Simulation summary

Compound  Symmetry  Case  Theory  Remark  Formation energy [eV atom⁻¹]  lab value
Hf$_{2}$RuNi  P4/mmm, no. 123  -  RPBE  doubtful: it includes the strain energy of another functional's geometry  -0.56  -
CoPtNi$_{2}$Si$_{4}$  P2$_{1}$/m, no. 11  -  GGA-PBEsol  -  -0.62  -
W$_{4}$MoS$_{10}$  Cm, no. 8  isolated sheet, 1L nanosheet  MACE-MPA-0+D3(BJ) (machine-learned potential)  -  -0.87  -
Ga$_{4}$PAs$_{2}$Sb  Pmm2, no. 25  -  GGA-PBEsol  -  -0.26  -
Ga$_{3}$PAs$_{2}$  Imm2, no. 44  -  LDA  -  -0.36  -
SrZrO$_{3}$  Pnma, no. 62  -  SevenNet-l3i5 (machine-learned potential)  -  -3.25  formation enthalpy -422.6 kcal/mol (298 K)
orthorhombic tridymite (SiO$_{2}$)  C222$_{1}$, no. 20  -  SevenNet-0 (machine-learned potential)  -  -2.84  SiO2 (alpha, P3121): formation enthalpy -910.94 kJ/mol (298 K)
Y$_{3}$Sc$_{2}$InN$_{6}$  Cm, no. 8  -  MACE-MPA-0 (machine-learned potential)  -  -1.44  -
TiSnSe4  C2/m  -  r²SCAN+rVV10  doubtful: it includes the strain energy of another functional's geometry  -0.80  -
Cd4ZnS5  Cm  -  PET-OMAD-S (machine-learned potential)  -  -0.66  -
WMoSi$_{4}$  Cmmm, no. 65  -  GGA-PBEsol  -  -0.52  -
NaLi$_{2}$TlTe$_{3}$  P4/mmm, no. 123  -  GGA-PBE  -  -0.50  -
Ta$_{2}$Se$_{8}$I  I422, no. 97  -  MACE-MPA-0 (machine-learned potential)  -  -0.58  -
Ge3N4  I-43d  -  WC  doubtful: it includes the strain energy of another functional's geometry  -0.07  Ge3N4 (phase not stated): formation enthalpy -15.1 kcal/mol (298 K)
ZrPtSe$_{2}$Te$_{2}$  Pm, no. 6  -  vdW-DF-cx  doubtful: it includes the strain energy of another functional's geometry  -0.73  -
AlInGaSb$_{3}$  P1, no. 1  -  PET-OMAD-S (machine-learned potential)  -  -0.10  -